Relaxed structures from a DFT study of V on Si's site at the 90° Shockley partial in Si (Fd-3m)

They can include metastable forms and reference structures, such as a clean host or a free molecule. Learned potentials proposed many of the starting structures, and made any amorphous part.

The defect in the dipole's cell (Si575V, net moment 1 μB), relaxed in r2SCAN:
576
Lattice="18.8433 -18.9121 -0.0004 21.0148 18.9121 -0.0003 0 0 15.3992" pbc="T T T"
Si 16.443 -13.002 0.039
Si 23.081 -12.992 0.043
Si 18.66 -12.21 0.035
Si 25.254 -12.159 0.037
Si 11.928 -9.858 0.027
Si 7.477 -6.655 0.049
Si 9.708 -5.787 0.044
Si 30.719 3.351 0.041
Si 30.714 5.776 0.035
Si 32.942 6.652 0.04
Si 26.256 9.061 0.001
Si 28.496 9.858 0.03
Si 15.163 12.185 0.017
Si 21.754 12.212 0.035
Si 17.337 13.008 0.031
Si 23.969 13 0.045
Si 21.003 -16.153 0.096
Si 16.53 -15.363 0.075
Si 9.698 -3.37 0.066
Si 31.775 -2.86 0.11
Si 5.066 -2.747 0.105
Si 37.871 -0.398 0.142
Si 35.327 2.738 0.077
Si 8.648 2.9 0.127
Si 4.336 3.567 0.099
Si 17.232 15.361 0.077
Si 23.869 15.36 0.086
Si 19.408 16.165 0.083
Si 2.476 0.402 0.186
Si 35.57 0.371 0.155
Si 4.735 -0.391 0.257
Si 31.283 -0.579 0.443
Si 9.092 0.621 0.53
Si 11.363 0.63 1.424
Si 29.058 -0.623 1.484
Si 15.749 -0.395 1.695
Si 26.428 -3.595 1.825
Si 13.151 -3.474 1.824
Si 19.899 -3.544 1.835
Si 28.637 -2.904 1.807
Si 15.453 -2.741 1.822
Si 22.134 -2.737 1.832
Si 22.388 -0.386 1.788
Si 18.014 0.394 1.762
Si 24.631 0.415 1.758
Si 18.288 2.743 1.819
Si 24.961 2.759 1.842
Si 11.777 2.913 1.784
Si 20.524 3.549 1.835
Si 13.991 3.6 1.803
Si 14.053 5.939 1.842
Si 15.292 -9.843 1.925
Si 21.943 -9.848 1.919
Si 28.521 -9.797 1.869
Si 17.524 -9.058 1.916
Si 24.139 -9.042 1.911
Si 30.74 -6.786 1.866
Si 17.559 -6.694 1.877
Si 24.162 -6.699 1.874
Si 13.087 -5.855 1.878
Si 19.792 -5.903 1.871
Si 26.367 -5.931 1.854
Si 27.256 3.508 1.86
Si 20.633 5.908 1.869
Si 27.332 5.88 1.896
Si 16.258 6.708 1.863
Si 22.865 6.7 1.881
Si 9.686 6.799 1.862
Si 16.279 9.054 1.898
Si 22.9 9.064 1.917
Si 11.904 9.81 1.868
Si 25.131 9.849 1.931
Si 18.477 9.856 1.912
Si 18.438 12.211 1.95
Si 17.678 -16.148 2.006
Si 19.879 -15.355 2.009
Si 13.086 -13.023 1.971
Si 19.778 -12.999 1.966
Si 15.313 -12.214 1.96
Si 21.977 -12.203 1.961
Si 10.815 -9.028 1.954
Si 10.829 -6.622 1.957
Si 32.916 -5.974 1.953
Si 6.32 -5.886 1.979
Si 32.856 -3.643 2.015
Si 6.246 -3.513 2.015
Si 34.985 -2.756 2.018
Si 8.468 -2.647 2.026
Si 31.948 2.657 2.01
Si 5.437 2.769 2.033
Si 34.171 3.517 1.999
Si 7.566 3.661 2.039
Si 7.507 5.993 1.968
Si 29.598 6.623 1.952
Si 29.612 9.03 1.954
Si 25.108 12.22 1.964
Si 20.636 13.006 1.962
Si 20.527 15.363 2.003
Si 22.725 16.154 2.014
Si 1.379 -0.401 2.088
Si 38.967 0.4 2.066
Si 34.592 -0.413 2.162
Si 5.807 0.423 2.203
Si 32.31 0.316 2.323
Si 8.087 -0.31 2.388
Si 12.378 -0.302 3.421
Si 28.051 0.315 3.474
Si 25.757 -0.396 3.628
Si 14.673 0.408 3.596
Si 29.651 -3.746 3.749
Si 25.425 -2.739 3.74
Si 12.028 -2.645 3.74
Si 19.08 -0.4 3.702
Si 21.331 0.411 3.719
Si 14.998 2.753 3.722
Si 17.222 3.539 3.746
Si 10.773 3.759 3.736
Si 18.637 -9.843 3.846
Si 25.225 -9.826 3.84
Si 27.422 -9.05 3.796
Si 14.17 -9.049 3.847
Si 20.852 -9.05 3.839
Si 14.199 -6.668 3.808
Si 20.885 -6.691 3.801
Si 27.426 -6.731 3.781
Si 29.644 -6.05 3.78
Si 16.454 -5.903 3.797
Si 23.1 -5.888 3.794
Si 16.554 -3.539 3.754
Si 23.204 -3.531 3.759
Si 18.815 -2.751 3.757
Si 28.398 2.661 3.758
Si 21.606 2.762 3.761
Si 23.866 3.554 3.771
Si 17.325 5.895 3.782
Si 23.97 5.916 3.806
Si 10.78 6.064 3.775
Si 12.998 6.742 3.774
Si 19.54 6.698 3.797
Si 26.222 6.687 3.823
Si 13.003 9.062 3.795
Si 19.572 9.057 3.831
Si 15.199 9.837 3.83
Si 21.787 9.851 3.845
Si 21 -16.152 3.941
Si 16.55 -15.351 3.929
Si 16.452 -12.991 3.891
Si 23.08 -12.993 3.892
Si 18.668 -12.204 3.886
Si 25.253 -12.159 3.887
Si 11.931 -9.85 3.878
Si 7.477 -6.655 3.898
Si 9.708 -5.787 3.894
Si 9.697 -3.37 3.916
Si 35.352 2.758 3.937
Si 30.728 3.382 3.907
Si 4.334 3.567 3.946
Si 30.718 5.796 3.891
Si 32.95 6.662 3.893
Si 26.255 9.065 3.855
Si 28.497 9.857 3.88
Si 15.17 12.171 3.872
Si 21.755 12.212 3.88
Si 17.343 13.002 3.883
Si 23.969 13 3.892
Si 17.242 15.354 3.931
Si 23.87 15.36 3.931
Si 19.418 16.163 3.938
Si 31.78 -2.884 3.958
Si 5.066 -2.746 3.95
Si 37.932 -0.393 4.019
Si 2.47 0.402 4.017
Si 8.646 2.898 3.977
Si 4.731 -0.391 4.095
Si 35.67 0.401 4.064
Si 31.336 -0.606 4.346
Si 9.09 0.62 4.381
Si 29.09 -0.614 5.318
Si 11.36 0.629 5.274
Si 15.747 -0.394 5.549
Si 22.432 -0.386 5.628
Si 18.01 0.396 5.62
Si 24.701 0.405 5.584
Si 11.775 2.912 5.635
Si 28.521 -9.797 5.718
Si 30.741 -6.783 5.715
Si 17.563 -6.691 5.728
Si 24.168 -6.692 5.723
Si 13.087 -5.854 5.728
Si 19.796 -5.9 5.722
Si 26.374 -5.922 5.702
Si 26.441 -3.584 5.668
Si 13.151 -3.472 5.675
Si 19.905 -3.54 5.686
Si 28.655 -2.894 5.652
Si 15.452 -2.74 5.673
Si 22.142 -2.734 5.681
Si 18.286 2.746 5.671
Si 24.979 2.753 5.685
Si 27.278 3.486 5.692
Si 13.99 3.6 5.656
Si 20.522 3.551 5.689
Si 14.052 5.939 5.696
Si 20.63 5.91 5.721
Si 27.341 5.867 5.739
Si 16.26 6.7 5.712
Si 22.863 6.703 5.734
Si 9.685 6.799 5.712
Si 16.285 9.042 5.746
Si 11.904 9.812 5.718
Si 13.093 -13.016 5.824
Si 19.786 -12.993 5.817
Si 15.319 -12.209 5.812
Si 21.983 -12.198 5.812
Si 15.296 -9.838 5.776
Si 21.948 -9.843 5.769
Si 17.528 -9.054 5.767
Si 10.817 -9.025 5.805
Si 24.144 -9.036 5.76
Si 10.829 -6.62 5.808
Si 32.921 -5.981 5.804
Si 6.318 -5.883 5.827
Si 7.506 5.993 5.818
Si 29.601 6.629 5.808
Si 29.612 9.034 5.807
Si 22.898 9.066 5.768
Si 18.48 9.85 5.761
Si 25.129 9.853 5.783
Si 18.448 12.204 5.797
Si 25.106 12.223 5.815
Si 20.644 13.002 5.81
Si 17.694 -16.141 5.861
Si 19.89 -15.348 5.861
Si 32.864 -3.649 5.867
Si 6.244 -3.511 5.864
Si 34.994 -2.76 5.868
Si 8.466 -2.647 5.876
Si 1.417 -0.398 5.941
Si 39.031 0.413 5.924
Si 31.963 2.66 5.864
Si 5.433 2.769 5.883
Si 34.184 3.524 5.855
Si 7.563 3.661 5.889
Si 20.54 15.357 5.852
Si 22.735 16.153 5.864
Si 34.625 -0.413 6.026
Si 5.796 0.421 6.05
Si 8.08 -0.309 6.237
Si 32.344 0.323 6.205
Si 12.374 -0.303 7.271
Si 28.101 0.333 7.327
Si 14.667 0.407 7.446
Si 19.1 -0.399 7.549
Si 25.798 -0.393 7.485
Si 27.425 -9.045 7.646
Si 27.433 -6.724 7.629
Si 29.651 -6.042 7.631
Si 16.456 -5.901 7.647
Si 23.107 -5.883 7.644
Si 29.666 -3.735 7.596
Si 16.557 -3.537 7.604
Si 23.214 -3.525 7.608
Si 18.82 -2.749 7.607
Si 25.439 -2.734 7.587
Si 12.026 -2.645 7.591
Si 21.364 0.407 7.563
Si 28.417 2.675 7.61
Si 14.997 2.751 7.572
Si 21.615 2.76 7.609
Si 17.219 3.541 7.598
Si 23.877 3.545 7.617
Si 10.771 3.761 7.586
Si 17.324 5.897 7.636
Si 10.778 6.066 7.626
Si 12.996 6.749 7.627
Si 19.539 6.7 7.649
Si 13 9.072 7.649
Si 16.459 -12.987 7.742
Si 23.082 -12.99 7.744
Si 18.674 -12.2 7.737
Si 25.255 -12.156 7.737
Si 11.933 -9.848 7.729
Si 18.642 -9.84 7.697
Si 25.228 -9.822 7.69
Si 14.172 -9.047 7.697
Si 20.857 -9.046 7.69
Si 7.475 -6.651 7.747
Si 14.201 -6.666 7.658
Si 20.891 -6.687 7.651
Si 9.707 -5.786 7.744
Si 30.726 5.797 7.744
Si 23.973 5.91 7.654
Si 26.227 6.677 7.667
Si 32.954 6.665 7.745
Si 19.572 9.058 7.684
Si 26.256 9.06 7.702
Si 15.205 9.825 7.675
Si 21.786 9.853 7.697
Si 28.494 9.863 7.728
Si 15.184 12.154 7.711
Si 21.755 12.213 7.734
Si 17.354 12.993 7.727
Si 23.969 13.002 7.745
Si 21.003 -16.151 7.796
Si 16.559 -15.346 7.781
Si 9.695 -3.369 7.766
Si 31.801 -2.89 7.813
Si 5.067 -2.746 7.804
Si 35.366 2.758 7.789
Si 8.645 2.9 7.827
Si 30.748 3.379 7.766
Si 4.337 3.569 7.798
Si 17.26 15.343 7.773
Si 23.87 15.362 7.786
Si 19.431 16.16 7.783
Si 37.978 -0.393 7.853
Si 2.475 0.404 7.883
Si 35.74 0.408 7.894
Si 4.734 -0.39 7.955
Si 9.086 0.621 8.23
Si 31.422 -0.608 8.252
Si 11.357 0.629 9.124
Si 29.129 -0.621 9.187
Si 15.747 -0.395 9.394
Si 24.739 0.399 9.447
Si 26.443 -3.582 9.518
Si 13.151 -3.472 9.524
Si 19.91 -3.539 9.535
Si 28.659 -2.891 9.502
Si 15.452 -2.74 9.521
Si 22.15 -2.733 9.53
Si 22.454 -0.387 9.484
Si 18.011 0.396 9.46
Si 18.288 2.745 9.519
Si 24.986 2.75 9.537
Si 11.774 2.911 9.484
Si 27.282 3.484 9.542
Si 13.989 3.598 9.504
Si 20.524 3.551 9.534
Si 14.052 5.937 9.544
Si 15.296 -9.84 9.626
Si 21.95 -9.842 9.62
Si 28.523 -9.79 9.57
Si 17.528 -9.055 9.617
Si 24.147 -9.033 9.611
Si 30.742 -6.761 9.573
Si 17.564 -6.691 9.577
Si 24.173 -6.689 9.574
Si 32.94 -6.013 9.642
Si 13.087 -5.853 9.578
Si 19.798 -5.899 9.571
Si 26.381 -5.919 9.551
Si 20.632 5.91 9.569
Si 27.342 5.867 9.589
Si 29.597 6.641 9.649
Si 16.259 6.705 9.566
Si 22.865 6.701 9.581
Si 9.686 6.804 9.563
Si 16.282 9.048 9.603
Si 22.899 9.065 9.617
Si 11.901 9.828 9.576
Si 18.479 9.852 9.614
Si 25.13 9.85 9.63
Si 17.69 -16.145 9.717
Si 19.888 -15.35 9.714
Si 13.094 -13.024 9.673
Si 19.785 -12.994 9.669
Si 15.319 -12.212 9.662
Si 21.983 -12.197 9.663
Si 10.816 -9.023 9.655
Si 10.829 -6.619 9.657
Si 6.319 -5.884 9.679
Si 32.887 -3.696 9.695
Si 6.244 -3.511 9.717
Si 35.011 -2.778 9.703
Si 8.466 -2.647 9.727
Si 31.979 2.617 9.716
Si 5.436 2.771 9.734
Si 34.186 3.512 9.706
Si 7.566 3.664 9.74
Si 7.508 5.996 9.669
Si 29.609 9.042 9.652
Si 18.444 12.205 9.654
Si 25.107 12.221 9.665
Si 20.641 13.004 9.664
Si 20.536 15.359 9.708
Si 22.731 16.155 9.719
Si 1.405 -0.398 9.804
Si 34.726 -0.423 9.833
Si 39.009 0.407 9.797
Si 5.801 0.424 9.905
Si 8.083 -0.309 10.089
Si 32.501 0.279 10.096
Si 12.375 -0.303 11.119
Si 28.143 0.321 11.233
Si 14.67 0.407 11.293
Si 25.446 -2.754 11.448
Si 12.026 -2.645 11.44
Si 19.089 -0.399 11.39
Si 25.825 -0.421 11.358
Si 21.347 0.409 11.397
Si 14.998 2.751 11.42
Si 17.221 3.54 11.446
Si 10.772 3.76 11.435
Si 18.637 -9.845 11.547
Si 25.241 -9.804 11.54
Si 14.17 -9.049 11.547
Si 20.853 -9.049 11.539
Si 27.442 -9.016 11.496
Si 14.2 -6.668 11.507
Si 20.889 -6.69 11.501
Si 27.46 -6.684 11.483
Si 29.68 -5.96 11.489
Si 16.455 -5.902 11.496
Si 23.106 -5.886 11.494
Si 29.719 -3.617 11.467
Si 16.555 -3.539 11.452
Si 23.213 -3.529 11.46
Si 18.818 -2.75 11.453
Si 28.423 2.681 11.463
Si 21.612 2.76 11.455
Si 23.874 3.549 11.461
Si 17.325 5.897 11.486
Si 23.972 5.913 11.501
Si 10.779 6.065 11.474
Si 12.998 6.743 11.473
Si 19.539 6.7 11.498
Si 26.226 6.681 11.515
Si 13.003 9.064 11.493
Si 19.572 9.058 11.535
Si 15.201 9.835 11.535
Si 21.787 9.852 11.546
Si 21.006 -16.148 11.647
Si 16.545 -15.358 11.634
Si 16.45 -12.998 11.593
Si 23.088 -12.983 11.594
Si 18.666 -12.206 11.587
Si 25.262 -12.143 11.587
Si 11.932 -9.849 11.578
Si 7.476 -6.653 11.599
Si 9.707 -5.786 11.595
Si 9.696 -3.369 11.616
Si 31.91 -2.762 11.589
V 30.701 -0.654 11.551
Si 35.35 2.735 11.644
Si 30.74 3.404 11.589
Si 4.34 3.574 11.649
Si 30.719 5.812 11.577
Si 32.95 6.664 11.591
Si 26.256 9.061 11.551
Si 28.496 9.86 11.58
Si 15.173 12.168 11.581
Si 21.754 12.212 11.584
Si 17.347 12.998 11.584
Si 23.969 13 11.595
Si 17.244 15.347 11.635
Si 23.87 15.36 11.637
Si 19.419 16.16 11.641
Si 5.066 -2.746 11.655
Si 37.941 -0.397 11.735
Si 2.476 0.405 11.737
Si 8.646 2.899 11.677
Si 4.734 -0.391 11.806
Si 35.677 0.376 11.794
Si 9.089 0.62 12.081
Si 11.36 0.629 12.974
Si 15.747 -0.395 13.243
Si 29.025 -0.536 13.312
Si 22.422 -0.388 13.313
Si 18.011 0.395 13.308
Si 24.688 0.405 13.271
Si 11.776 2.912 13.334
Si 28.523 -9.792 13.417
Si 30.74 -6.773 13.411
Si 17.557 -6.698 13.426
Si 24.17 -6.691 13.424
Si 13.086 -5.854 13.427
Si 19.791 -5.905 13.42
Si 26.378 -5.921 13.408
Si 26.45 -3.585 13.384
Si 13.151 -3.473 13.373
Si 19.902 -3.544 13.382
Si 28.658 -2.853 13.394
Si 15.452 -2.741 13.37
Si 22.14 -2.737 13.377
Si 18.287 2.745 13.368
Si 24.976 2.752 13.381
Si 27.274 3.49 13.392
Si 13.991 3.598 13.354
Si 20.523 3.55 13.382
Si 14.053 5.937 13.393
Si 20.632 5.91 13.419
Si 27.339 5.869 13.435
Si 16.26 6.704 13.416
Si 22.864 6.702 13.43
Si 9.686 6.803 13.41
Si 11.903 9.82 13.411
Si 13.065 -13.057 13.519
Si 19.783 -12.995 13.517
Si 15.297 -12.233 13.51
Si 21.982 -12.198 13.512
Si 15.285 -9.855 13.475
Si 21.948 -9.844 13.468
Si 17.518 -9.065 13.466
Si 10.815 -9.027 13.504
Si 24.145 -9.035 13.461
Si 10.829 -6.621 13.507
Si 32.909 -5.954 13.496
Si 6.319 -5.884 13.529
Si 31.892 2.569 13.522
Si 34.127 3.467 13.544
Si 7.508 5.995 13.518
Si 29.599 6.628 13.502
Si 16.282 9.047 13.454
Si 29.611 9.033 13.505
Si 22.899 9.065 13.467
Si 18.478 9.854 13.465
Si 25.13 9.85 13.48
Si 18.442 12.207 13.505
Si 25.107 12.221 13.515
Si 20.639 13.003 13.515
Si 17.688 -16.147 13.565
Si 19.886 -15.351 13.563
Si 32.844 -3.615 13.553
Si 6.245 -3.512 13.567
Si 34.98 -2.747 13.557
Si 8.466 -2.647 13.577
Si 34.425 -0.434 13.647
Si 31.972 0.143 13.599
Si 39.009 0.406 13.649
Si 5.437 2.771 13.584
Si 7.566 3.663 13.589
Si 20.532 15.358 13.558
Si 22.729 16.153 13.568
Si 1.405 -0.4 13.656
Si 5.802 0.423 13.755
Si 8.084 -0.309 13.94
Si 12.377 -0.303 14.969
Si 14.672 0.407 15.143
Si 27.904 0.368 15.148
Si 19.088 -0.401 15.239
Si 25.667 -0.398 15.219
Si 21.345 0.408 15.248
Si 27.423 -9.051 15.346
Si 20.882 -6.695 15.35
Si 27.428 -6.732 15.334
Si 29.645 -6.054 15.331
Si 16.453 -5.904 15.346
Si 23.096 -5.892 15.344
Si 29.66 -3.752 15.316
Si 16.554 -3.54 15.302
Si 23.197 -3.536 15.309
Si 18.816 -2.752 15.303
Si 25.416 -2.749 15.296
Si 12.028 -2.645 15.29
Si 28.369 2.689 15.334
Si 14.999 2.751 15.27
Si 21.61 2.76 15.304
Si 17.222 3.539 15.297
Si 23.871 3.549 15.311
Si 10.774 3.762 15.284
Si 17.325 5.896 15.336
Si 10.78 6.067 15.323
Si 12.998 6.747 15.321
Si 19.54 6.699 15.348
Si 13 9.07 15.339
Si 18.633 -9.849 15.395
Si 25.226 -9.825 15.39
Si 14.166 -9.054 15.395
Si 20.849 -9.054 15.388
Si 14.198 -6.671 15.356
Si 23.972 5.912 15.35
Si 26.225 6.68 15.365
Si 19.572 9.058 15.385
Si 15.196 9.847 15.377
Si 21.787 9.852 15.397
